Calculated properties

rhombohedral Hf-Ga-Al compound Hf2GaAl3 (space group R-3m), manganese-on-hafnium substitution, site fraction 1/8 | DFT (PBEsol) | N(E) within ~0.4 eV of EF 0.382 states/eV per atom | spin polarization near the Fermi level -1.48 % | net spin magnetisation per cell 2.717 μ_B | maximum local spin moment 3.231 μ_B